Calculated properties

the Σ37 (610)[001] symmetric tilt grain boundary in fcc Al was studied in r²SCAN + Landauer transport (remark: this method missed its lab check), where its resistance-area product equals 0.275 fΩ m², its 1 − T̄ (T̄ = mean electron transmission probability) equals 28.6 % and its Landauer G/A equals 1.040 ×10¹⁵ S/m². the reaction SiI3OC(CH3)(CHC(CH3)(O))* → SiI2OC(CH3)(CHC(CH3)(O))* + I* on Si-terminated MnP-type RhSi(011) (axes b < a < c) was studied in optB88-vdW//rev-vdW-DF2 (remark: the same calculation in rev-vdW-DF2 missed its lab check), where its energy of the activated complex relative to the reactant in the gas phase equals -2.40 eV. The reaction Ru(PhEt)(Et-chd) → Ru(PhEt)* + Et-chd* (Ru(PhEt)(Et-chd) = (1-ethyl-1,4-cyclohexadiene)(ethylbenzene)ruthenium) at a full inhibitor layer of trimethoxy(propyl)silane (bound by Si(nPr)(OMe)3 → SiC6H15O3* + ½ H2; 1.9 per nm²), less one molecule per cell, on bare Ru(0001) (1.57 nm² cell, gas at 10 Pa) was studied in transition-state theory on optB88-vdW//r²SCAN+rVV10 (remark: not checked against measurements; an upper limit; with estimated vibrations), where its base-10 logarithm of the reactive sticking coefficient, 250 °C equals 0.0. An O atom (bonded to 1 In, 1 Ga and 1 Zn; 3.24 Å from the defect) at an O vacancy holding one H (charge -1; as H on metal; the missing O was bonded to 2 In and 1 Zn; nearest metals Ga at 1.1 Å, Zn at 1.8 Å, Zn at 2.0 Å, In at 3.3 Å and Zn at 3.4 Å) in amorphous InGaZnO_x (In/Ga/Zn molar ratio 3/1/1) was studied in LAK on r²SCAN geometries (remark: such values missed their lab check; a learned potential made the glass; it may ionize in a larger cell; metals trap two of the electrons, and in HSE06 such forms are almost never as stable as charge +1), where its ¹⁷O NMR quadrupolar coupling parameter C_Q equals 4.48 MHz. The C–Li complex (C_Si–Li_i) in α-quartz silicon(IV) oxide (charge -1, atom: C with 2 O at 1.33 to 1.36 Å, part of the defect) was studied in r²SCAN ΔSCF (remark: such values missed their lab check), where its C 1s core-level binding energy shift relative to substitutional C on the Si site in charge state 0 equals -5.68 eV, its initial-state contribution to the C 1s core-level shift relative to substitutional C on the Si site in charge state 0 equals -5.34 eV and its final-state component of the C 1s CLS (vs. C_Si with q = 0) equals -0.34 eV. Within transition-state theory on HSE06-D3(BJ)//r²SCAN+rVV10, the reaction SiH4(g) → SiH3* + H* (dissociative adsorption) at two neighbouring rebonded atoms at a step's foot (bare Si and bare Si) on otherwise hydrogen-covered silicon (001)-(2×1) surface with SB steps in the rebonded configuration (slab model with a 4.73 nm² lateral cell) (remark: r2SCAN+rVV10 missed its lab check on barriers) is found to have a lg(k/s⁻¹), adsorbed state → TS, at 400 °C of 11.4, a lg(k/s⁻¹), adsorbed state → TS, at 600 °C of 11.5 and a lg(k/s⁻¹), adsorbed state → TS, at 800 °C of 11.5. O vacancy in amorphous In–Zn–O with a cation ratio In:Zn of 1:3 (sample #5 (153 atoms), Fermi level at the CBM, relative to ½O2) was studied in HISS (remark: a learned potential made the glass; not checked against measurements), where its formation energy at the most stable site in charge state +2 equals 3.16 eV and its formation energy at the most stable site in charge state 0 equals 2.47 eV. Within r²SCAN + spin-orbit coupling, RhB (space group P63/mmc) (r2SCAN structure) is found to have a ρ₀λ product along a (constant mean free path approximation) of 22.7 ×10⁻¹⁶ Ω m², a ρ₀λ product along c (constant mean free path approximation) of 13.3 ×10⁻¹⁶ Ω m² and a ratio λ/⟨σ⟩ of mean free path to direction-averaged conductivity (constant λ) of 18.4 ×10⁻¹⁶ Ω m².